[DFT (PBEsol)] Al1 Cl6 Fr2 Na1 (Fm-3m, cubic), (1 1 0)-oriented surface, 10.9 Å thick: surface energy per unit area = 0.23 J/m^2
[DFT (PBEsol)] In2 Pd1 Sc1, (001) film, ca. 11 Å thick, in the ordered crystal's own setting, outermost In sites occupied by Mg: electronic density of states near the Fermi level (within about 0.2 eV) = 0.677 states/eV per atom
[HSE06 hybrid DFT] Ti4CuGa5 (P4/m), (110) surface, 4.4 Å film: vacuum work function = 3.85 eV
[rMS-RPBEl] Ge3 Si2 Sn1 (P-4m2, tetragonal), neutral vacant Si site (site 2 of 2), 24 atoms per supercell: calculated HOMO-LUMO energy gap ΔE_HL = 0.000 eV
[r2SCAN+SOC] Ir1 V5 (Cmmm, orthorhombic), (0 1 0)-oriented surface, 6.2 Å thick: vacuum work function = 4.77 eV
[r2SCAN+rVV10] NbNiAs (Pnma): formation energy per atom = -0.61 eV per atom
[HSE06 hybrid DFT] Bi2 O4 Zn1 (C2/m, monoclinic), (0 1 0)-oriented surface, 3.4 Å thick: calculated minimum vertical band gap = 3.557 eV
[PET-OMAD-S (machine-learned potential)] Pt3 Sc1 Zn3 Zr2 (Amm2, orthorhombic): S-wave velocity of the polycrystalline material = 2.097 km s⁻¹, Debye temperature Θ_D from the average sound velocity = 273.3 K